| Compound | Symmetry | Theory | θD from the mean sound velocity [K] |
|---|---|---|---|
| Al3 As3 Bi2 In2 | Imm2 | DFT (PBEsol) | 222.9 |